DFT results

Q: What does ωB97M-V//ωB97X-D3(BJ) give for the gas-phase dissociation GaHEt2⁻ → GaHEt⁻ + C2H5 (remark: not checked against measurements; the ion is at best metastable)?
A: The dissociation energy at 0 K is 1.89 eV.

Q: What does ωB97M-V//ωB97X-D3(BJ) give for the OH⁻ + WCl3 fragmentation channel of gas-phase WCl3(OH)⁻ (remark: not checked against measurements)?
A: The dissociation energy at 0 K is 4.58 eV.

Task: estimate the ωB97M-V//ωB97X-D3(BJ) result for the gas-phase dissociation TiEtCl⁻ (rearranged) → TiEt⁻ + Cl (remark: not checked against measurements; a ground state's spin is unsure).
Answer: dissociation energy at 0 K 4.98 eV

Q: What does ωB97M-V//ωB97X-D3(BJ) give for the gas-phase dissociation PtMe(cod)⁺ → PtMe + cod⁺ (cod: 1,5-cyclooctadiene) (remark: not checked against measurements)?
A: The dissociation energy at 0 K is 4.65 eV.

Q: What does ωB97M-V//ωB97X-D3(BJ) give for the reaction Rh(CO)(N2)⁺(g) → Rh(CO)⁺(g) + N2(g) (remark: not checked against measurements)?
A: The dissociation energy at 0 K is 0.88 eV.

Task: estimate the ωB97M-V//ωB97X-D3(BJ) result for elimination of a neutral Zn atom from gaseous Zn(CF3)⁻ to form CF3⁻ (remark: not checked against measurements).
Answer: dissociation energy at 0 K 0.69 eV

Task: estimate the ωB97M-V//ωB97X-D3(BJ) result for the gas-phase dissociation MnCl(CO)⁺ → MnCl⁺ + CO (remark: not checked against measurements).
Answer: dissociation energy at 0 K 1.23 eV

Task: estimate the ωB97M-V//ωB97X-D3(BJ) result for the gas-phase dissociation MoCp2Me⁻ → MoCpMe + Cp⁻ (remark: not checked against measurements).
Answer: dissociation energy at 0 K 3.06 eV

Q: What does ωB97M-V//ωB97X-D3(BJ) give for the dissociation of Co(CO)(NO)(PF3)⁺ into Co(NO)(PF3) and CO⁺ in the gas phase (remark: not checked against measurements; spin-contaminated)?
A: The dissociation energy at 0 K is 8.23 eV.

Task: estimate the ωB97M-V//ωB97X-D3(BJ) result for the gas-phase dissociation HfF4(NCMe)⁻ → HfF4⁻ + MeCN (NCMe: acetonitrile) (remark: not checked against measurements).
Answer: dissociation energy at 0 K 1.15 eV

Q: What does ωB97M-V//ωB97X-D3(BJ) give for CF2I2⁻(g) → CFI2⁻(g) + F(g) (remark: not checked against measurements)?
A: The dissociation energy at 0 K is 3.98 eV.

Q: What does ωB97M-V//ωB97X-D3(BJ) give for the gas-phase dissociation SnMe2Cl2⁺ → SnMeCl2 + CH3⁺ (remark: not checked against measurements)?
A: The dissociation energy at 0 K is 2.88 eV.

Q: What does ωB97M-V//ωB97X-D3(BJ) give for the gas-phase dissociation CuCp(PMe3)⁺ → CuCp⁺ + PMe3 (remark: not checked against measurements)?
A: The dissociation energy at 0 K is 2.82 eV.

Q: What does ωB97M-V//ωB97X-D3(BJ) give for the gas-phase dissociation RhOCl2⁻ → RhOCl⁻ + Cl (remark: not checked against measurements)?
A: The dissociation energy at 0 K is 3.23 eV.

Task: estimate the ωB97M-V//ωB97X-D3(BJ) result for the gas-phase dissociation SnMe3(NC4H8)⁻ → SnMe2(NC4H8)⁻ + CH3 (ligand: pyrrolidino) (remark: not checked against measurements; the ion is at best metastable).
Answer: dissociation energy at 0 K 0.63 eV

Q: What does ωB97M-V//ωB97X-D3(BJ) give for the gas-phase dissociation SbH2(SiMe3)⁻ → SbH2 + SiMe3⁻ (remark: not checked against measurements; the ion is at best metastable)?
A: The dissociation energy at 0 K is 1.22 eV.

Q: What does ωB97M-V//ωB97X-D3(BJ) give for the gas-phase dissociation Ni(CO)(CNMe)⁻ → Ni(CO) + CNMe⁻ (as loosely held pieces) (CNMe: methyl isocyanide) (remark: not checked against measurements)?
A: The dissociation energy at 0 K is 2.41 eV.

Task: estimate the ωB97M-V//ωB97X-D3(BJ) result for the gas-phase dissociation TaF5(C2H4)⁺ (in loosely held pieces) → TaF4(C2H4)⁺ + F (remark: not checked against measurements; DFT may falsely share the charge between the ion's pieces).
Answer: dissociation energy at 0 K 2.82 eV

Q: What does ωB97M-V//ωB97X-D3(BJ) give for the gas-phase dissociation SiHFClI⁺ → SiHFI + Cl⁺ (remark: not checked against measurements)?
A: The dissociation energy at 0 K is 7.99 eV.

Q: What does ωB97M-V//ωB97X-D3(BJ) give for the gas-phase dissociation GeF4(PH3)⁻ (in loosely held pieces) → GeF3(PH3)⁻ (as loosely held pieces) + F (remark: not checked against measurements)?
A: The dissociation energy at 0 K is 2.85 eV.

Q: What does ωB97M-V//ωB97X-D3(BJ) give for the gas-phase dissociation WO2(OEt)2⁺ → WO(OEt)2 + O⁺ (remark: not checked against measurements)?
A: The dissociation energy at 0 K is 10.69 eV.

Q: What does ωB97M-V//ωB97X-D3(BJ) give for the gas-phase dissociation Fe(CO)3(OH2)⁻ (in loosely held pieces) → Fe(CO)3⁻ + H2O (remark: not checked against measurements; the double hybrid and the other functionals disagree; a ground state's spin is unsure)?
A: The dissociation energy at 0 K is 0.32 eV.

Q: What does ωB97M-V//ωB97X-D3(BJ) give for the gas-phase dissociation SiH2(SMe2)⁻ (in loosely held pieces) → SiH2⁻ + Me2S (remark: not checked against measurements)?
A: The dissociation energy at 0 K is 0.28 eV.

Q: What does ωB97M-V//ωB97X-D3(BJ) give for the gas-phase dissociation MeCHO⁺ → HCO⁺ + CH3 (parent molecule: acetaldehyde) (remark: not checked against measurements)?
A: The dissociation energy at 0 K is 1.72 eV.